Ga2AlSb3 [I-4m2], O on Sb's site, site 4f at 0 0.5 0.58
functional: r2SCAN+rVV10 with HSE06 band edges
(0/+1) CTL above the VBM: 0.44 eV
(0/+1) CTL below the CBM: 0.74 eV
(−1/0) CTL above the VBM: 0.50 eV
(−1/0) CTL below the CBM: 0.68 eV
(−2/−1) CTL above the VBM: 0.88 eV
(−2/−1) CTL below the CBM: 0.30 eV

InAlP2 [I-42d], interstitial P
functional: r2SCAN with HSE06 band edges
remark: further charges may be stable
(+1/+3) CTL above the VBM: 0.12 eV
(+1/+3) CTL below the CBM: 2.23 eV
(0/+1) CTL above the VBM: 1.13 eV
(0/+1) CTL below the CBM: 1.22 eV
(−1/0) CTL above the VBM: 1.46 eV
(−1/0) CTL below the CBM: 0.90 eV